DFT results

Within DFT-PBE, the Co1 Si1 Ti1 (001) surface (space group Pnma, #62) (6.9 Å film) is found to have a DOS within ~0.2 eV of EF of 1.169 states/eV per atom.
Within revPBE, Ge3 N8 Si3 (space group R-3m, #166) (remark: doubtful: it includes the strain energy of another functional's geometry) is found to have a formation energy of -0.19 eV atom⁻¹.
Within DFT-r2SCAN, the Ge1 S1 Sn1 Te1 (11-20) surface (space group R3m, #160) (4.2 Å film) is found to have an E_vac − E_VBM of 5.02 eV.
the Cd1 Mg1 S1 Se1 (11-20) surface (space group P3m1, #156) (4.2 Å film) was studied in DFT-PBE, where its calculated min. direct gap equals 2.725 eV.
Within DFT (LDA), the N3 Nb1 Ti2 (010) surface (space group Immm, #71) (6.5 Å film) is found to have a DOS within ~0.2 eV of EF of 0.436 states/eV per atom.
A potassium-on-lanthanum substitution (K_La) in Au1 La1 (space group Cmcm, #63) (1 in 12) was studied in DFT-r2SCAN, where its ΔE_sub equals 1.61 eV.
A 2D sheet of S3 Se7 Sn5 (space group Cm, #8) (1 layer) was studied in HSE06@PBE (remark: doubtful), where its E_vac − E_VBM equals 6.53 eV.
Within DFT-PBEsol, a nitrogen-on-carbon substitution (N_C) (site 5 of 6) in C2 Nb1 Si1 (space group P3m1, #156) (1 in 18) is found to have a DOS within ~0.4 eV of EF of 0.187 states/eV per atom.